Calculated properties

Crystal  Symmetry  Case  Functional  Result
TaNbN  P3m1  Se substituting for N, 1 out of 9  DFT (PBEsol)  lattice constant a 3.132 Å; lattice constant c 4.891 Å; mean distance from the doped site to its 6 nearest neighbours 2.448 Å; change in volume per atom 3.929 %
tetragonal SrC₂  -  Y substituting for Sr, 1 out of 8  DFT (r2SCAN)  lattice constant a 4.031 Å; lattice constant c 6.703 Å; mean distance from the doped site to its 10 nearest neighbours 2.749 Å; change in volume per atom -4.842 %